DFT results

Q: What does PBE0-D3(BJ)//ωB97X-D3(BJ) give for an intermediate of the gas-phase ligand exchange TiHCpCl2 + BH3 → TiH2CpCl + BH2Cl (total spin 0, having both the existing and the new bonds) (remark: not checked against measurements)?
A: The H(298 K) − ΣH(free reactants, 298 K) is -102.9 kJ/mol.